Computed values

Within r²SCAN, WSi<sub>2</sub> in I4/mmm (C11b structure, equibiaxial tension in the (001) plane, out-of-plane stress relaxed) (remark: past the first instability in r2SCAN) is found to have a stiffness of the softest long-wavelength acoustic wave (at 14% biaxial strain) of 54.1 GPa.